Calculated properties

gaseous As(vinyl)3, name: trivinylarsine by binary-encounter-Bethe (BEB) theory on G0W0 levels//ωB97X-D3(BJ) (remark: not checked against measurements) -> electron-impact ionization rate coefficient (Maxwellian electrons, kT = 2 eV) 7.5e-16 m³/s, electron-impact ionization rate coefficient (Maxwellian electrons, kT = 3 eV) 5.4e-15 m³/s, electron-impact ionization rate coefficient (Maxwellian electrons, kT = 5 eV) 3.2e-14 m³/s, electron-impact ionization rate coefficient (Maxwellian electrons, kT = 10 eV) 1.5e-13 m³/s
gaseous InMe3(C2H4), name: (ethylene)trimethylindium by binary-encounter-Bethe (BEB) theory on G0W0 levels//ωB97X-D3(BJ) (remark: not checked against measurements) -> electron-impact ionization rate coefficient (Maxwellian electrons, kT = 2 eV) 6.6e-16 m³/s, electron-impact ionization rate coefficient (Maxwellian electrons, kT = 3 eV) 4.8e-15 m³/s, electron-impact ionization rate coefficient (Maxwellian electrons, kT = 5 eV) 2.9e-14 m³/s, electron-impact ionization rate coefficient (Maxwellian electrons, kT = 10 eV) 1.5e-13 m³/s
gaseous AsH(CF3), name: hydrido(trifluoromethyl)arsenic by binary-encounter-Bethe (BEB) theory on G0W0 levels//ωB97X-D3(BJ) (remark: not checked against measurements) -> electron-impact ionization rate coefficient (Maxwellian electrons, kT = 2 eV) 1.5e-16 m³/s, electron-impact ionization rate coefficient (Maxwellian electrons, kT = 3 eV) 1.3e-15 m³/s, electron-impact ionization rate coefficient (Maxwellian electrons, kT = 5 eV) 8.8e-15 m³/s, electron-impact ionization rate coefficient (Maxwellian electrons, kT = 10 eV) 5.1e-14 m³/s
gaseous ZnEt(SH), name: ethyl(sulfanyl)zinc by binary-encounter-Bethe (BEB) theory on G0W0 levels//ωB97X-D3(BJ) (remark: not checked against measurements) -> electron-impact ionization rate coefficient (Maxwellian electrons, kT = 2 eV) 4.4e-16 m³/s, electron-impact ionization rate coefficient (Maxwellian electrons, kT = 3 eV) 3.3e-15 m³/s, electron-impact ionization rate coefficient (Maxwellian electrons, kT = 5 eV) 2e-14 m³/s, electron-impact ionization rate coefficient (Maxwellian electrons, kT = 10 eV) 9.9e-14 m³/s
gaseous Mo(NH2)3, name: triamidomolybdenum by binary-encounter-Bethe (BEB) theory on G0W0 levels//ωB97X-D3(BJ) (remark: not checked against measurements) -> electron-impact ionization rate coefficient (Maxwellian electrons, kT = 2 eV) 9.9e-16 m³/s, electron-impact ionization rate coefficient (Maxwellian electrons, kT = 3 eV) 5.9e-15 m³/s, electron-impact ionization rate coefficient (Maxwellian electrons, kT = 5 eV) 3e-14 m³/s, electron-impact ionization rate coefficient (Maxwellian electrons, kT = 10 eV) 1.3e-13 m³/s
gaseous WOCl4(NCMe), name: (acetonitrile)tetrachlorooxotungsten by binary-encounter-Bethe (BEB) theory on G0W0 levels//ωB97X-D3(BJ) (remark: not checked against measurements) -> electron-impact ionization rate coefficient (Maxwellian electrons, kT = 2 eV) 5.3e-16 m³/s, electron-impact ionization rate coefficient (Maxwellian electrons, kT = 3 eV) 4.9e-15 m³/s, electron-impact ionization rate coefficient (Maxwellian electrons, kT = 5 eV) 3.5e-14 m³/s, electron-impact ionization rate coefficient (Maxwellian electrons, kT = 10 eV) 1.8e-13 m³/s
gaseous SnCl3(StBu), name: (tert-butanethiolato)trichlorotin by binary-encounter-Bethe (BEB) theory on G0W0 levels//ωB97X-D3(BJ) (remark: not checked against measurements) -> electron-impact ionization rate coefficient (Maxwellian electrons, kT = 2 eV) 5.6e-16 m³/s, electron-impact ionization rate coefficient (Maxwellian electrons, kT = 3 eV) 5.3e-15 m³/s, electron-impact ionization rate coefficient (Maxwellian electrons, kT = 5 eV) 3.7e-14 m³/s, electron-impact ionization rate coefficient (Maxwellian electrons, kT = 10 eV) 2e-13 m³/s
gaseous TeOBr, name: bromooxotellurium by binary-encounter-Bethe (BEB) theory on G0W0 levels//ωB97X-D3(BJ) (remark: not checked against measurements) -> electron-impact ionization rate coefficient (Maxwellian electrons, kT = 2 eV) 3.5e-16 m³/s, electron-impact ionization rate coefficient (Maxwellian electrons, kT = 3 eV) 2.8e-15 m³/s, electron-impact ionization rate coefficient (Maxwellian electrons, kT = 5 eV) 1.7e-14 m³/s, electron-impact ionization rate coefficient (Maxwellian electrons, kT = 10 eV) 8.1e-14 m³/s
gaseous ZnMe(OMe), name: methoxo(methyl)zinc by binary-encounter-Bethe (BEB) theory on G0W0 levels//ωB97X-D3(BJ) (remark: not checked against measurements) -> electron-impact ionization rate coefficient (Maxwellian electrons, kT = 2 eV) 2.4e-16 m³/s, electron-impact ionization rate coefficient (Maxwellian electrons, kT = 3 eV) 2e-15 m³/s, electron-impact ionization rate coefficient (Maxwellian electrons, kT = 5 eV) 1.3e-14 m³/s, electron-impact ionization rate coefficient (Maxwellian electrons, kT = 10 eV) 7e-14 m³/s
gaseous HfCl2Br2, name: dibromodichlorohafnium by binary-encounter-Bethe (BEB) theory on G0W0 levels//ωB97X-D3(BJ) (remark: not checked against measurements) -> electron-impact ionization rate coefficient (Maxwellian electrons, kT = 2 eV) 3.8e-16 m³/s, electron-impact ionization rate coefficient (Maxwellian electrons, kT = 3 eV) 3.8e-15 m³/s, electron-impact ionization rate coefficient (Maxwellian electrons, kT = 5 eV) 2.7e-14 m³/s, electron-impact ionization rate coefficient (Maxwellian electrons, kT = 10 eV) 1.4e-13 m³/s
gaseous PtCp2, name: bis(cyclopentadienyl)platinum by binary-encounter-Bethe (BEB) theory on Hartree-Fock orbitals with an ωB97M-V threshold (remark: not checked against measurements) -> electron-impact ionization rate coefficient (Maxwellian electrons, kT = 2 eV) 1.8e-15 m³/s, electron-impact ionization rate coefficient (Maxwellian electrons, kT = 3 eV) 9.7e-15 m³/s, electron-impact ionization rate coefficient (Maxwellian electrons, kT = 5 eV) 4.8e-14 m³/s, electron-impact ionization rate coefficient (Maxwellian electrons, kT = 10 eV) 2.1e-13 m³/s
gaseous H3PO3, name: phosphonic acid by binary-encounter-Bethe (BEB) theory on G0W0 levels//ωB97X-D3(BJ) (remark: not checked against measurements) -> electron-impact ionization rate coefficient (Maxwellian electrons, kT = 2 eV) 7.7e-17 m³/s, electron-impact ionization rate coefficient (Maxwellian electrons, kT = 3 eV) 8.7e-16 m³/s, electron-impact ionization rate coefficient (Maxwellian electrons, kT = 5 eV) 7.3e-15 m³/s, electron-impact ionization rate coefficient (Maxwellian electrons, kT = 10 eV) 4.6e-14 m³/s